Mo3 Se10 W2, S substitutional on Se (SSe) (site 2 of 5) in a sheet, 1 in 20; HSE06 (remark: doubtful); electron affinity 3.69 eV
Sn2PtS6 in C2/m, sheet, 2 layers; r2SCAN+D3(BJ); electron affinity 4.88 eV
tetragonal F4 Tl2 Zn1(001) surface in No. 139, 13.8 Å film; HLE16; electron affinity 1.79 eV
Mg1 O2 Zn1, (001) film, about 12 Å thick ({110} on the underlying cubic axes); r2SCAN+D3(BJ); electron affinity 4.28 eV
rhombohedral Cd1 Hg1 Se1 Te1(11-20) surface in No. 160, 4.5 Å film; HSE06; electron affinity 3.61 eV
monoclinic As2 Ga3 P1(010) surface in No. 9, 17.8 Å film; PBEsol+D3(BJ); electron affinity 4.17 eV
tetragonal rutile tin dioxide(101) surface, 10.7 Å film; WC; electron affinity 6.44 eV; vs lab value: SnO2 (rutile, P42/mnm): electron affinity = 4.5 eV (approximate, from conduction band minimum versus vacuum)
SbSe2 in C2/m, sheet, 1 layer; rev-vdW-DF2; electron affinity 4.22 eV
monoclinic Cl2 K1(010) surface in No. 12, 10.8 Å film; r²SCAN; electron affinity 3.90 eV
monoclinic As1 N1 Sr2 Zn1(010) surface in No. 11, 8.0 Å film; r²SCAN; electron affinity 2.50 eV
monoclinic Se8 Sn1 V2 Zr1 in No. 5, sheet, 2 layers; r2SCAN+D3(BJ); electron affinity 5.66 eV
monoclinic As1 Ir1 Te1(001) surface in No. 14, 15.5 Å film; PBEsol; electron affinity 4.61 eV